Computed values

- rhombohedral lithium dysprosium selenide (LiDySe2) (R-3m): DFT (PBEsol) crystal density 6.123 g cm⁻³, nearest-neighbor distance averaged over all atoms 2.802 Å, cell length a 4.012 Å, lattice parameter c 19.11 Å, average nearest-neighbor distance at the 6-coordinate Dy site 2.830 Å
- rhombohedral lanthanum scandium aluminum oxide (La2ScAlO6) (R-3), (0001) biaxial strain, ε = +0.8%: BLYP m_e* 2.87 mₑ
- trigonal indium aluminum phosphide (In2AlP3) (P3m1): DFT (PBE) volume 24.8 Å^3/atom
- tetragonal ruthenium cobalt nickel silicide (RuCoNiSi6) (I4mm), pressure: 4.5 GPa: rVV10 calculated bandgap 0.00 eV